First-principles data

[PBEsol] Cu6Ni, (001) slab, about 8 Å thick ({311} on the underlying cubic axes), with Ag for the outermost Cu: mean distance to the nearest neighbour = 2.494 Å, height between the outermost atoms = 6.900 Å, distance from a replaced site to the nearest atom of the rest of the film = 2.595 Å
[PBE] (010) Ni2GeSi surface (Pmn21), 16.0 Å film: mean distance to the nearest neighbour = 2.327 Å, distance between the film's outermost nuclei = 15.23 Å, shortest distance between two atoms = 2.265 Å
[PBEsol] (100) PdF4 surface (I41md), 9.9 Å film: mean distance to the nearest neighbour = 1.897 Å, distance between the film's outermost nuclei = 9.494 Å, shortest distance between two atoms = 1.855 Å
[PBE+D3(BJ)] NbTaS2Se2 (C2/m), free-standing 2D crystal, 1 layer: mean distance to the nearest neighbour = 2.510 Å, height between the outermost atoms = 3.429 Å, lattice constant a = 3.397 Å, lattice constant b = 5.870 Å
[PBE] TaNbP2 (Cm), (010) surface, 8.3 Å film: mean distance to the nearest neighbour = 2.475 Å, distance between the film's outermost nuclei = 6.714 Å, shortest distance between two atoms = 2.384 Å
[PBE] (11-20) AlGaScN3 surface (P3m1), 6.1 Å film: mean distance to the nearest neighbour = 1.932 Å, distance between the film's outermost nuclei = 4.831 Å, shortest distance between two atoms = 1.865 Å
[PBE] (11-20) CaGe2 surface (P-3m1), 18.3 Å film: mean distance to the nearest neighbour = 2.724 Å, distance between the film's outermost nuclei = 16.77 Å, shortest distance between two atoms = 2.514 Å
[PBEsol] (010) IrTiSi2 surface (P21/m), 8.0 Å film: mean distance to the nearest neighbour = 2.410 Å, distance between the film's outermost nuclei = 6.384 Å, shortest distance between two atoms = 2.315 Å
[PBE] (100) Te5Se surface (C2), 11.7 Å film: mean distance to the nearest neighbour = 2.739 Å, distance between the film's outermost nuclei = 10.49 Å, shortest distance between two atoms = 2.626 Å
[PBE] (010) FeB-type HfSi surface (Pnma), 3.8 Å film: mean distance to the nearest neighbour = 2.589 Å, distance between the film's outermost nuclei = 2.178 Å, shortest distance between two atoms = 2.464 Å
[PBEsol] Au2S3 (Fdd2), (010) surface, 3.5 Å film: mean distance to the nearest neighbour = 2.193 Å, distance between the film's outermost nuclei = 2.103 Å, shortest distance between two atoms = 2.098 Å
[PBEsol] (110) beta-HgS surface (F-43m), 8.3 Å film: mean distance to the nearest neighbour = 2.480 Å, distance between the film's outermost nuclei = 6.614 Å, shortest distance between two atoms = 2.477 Å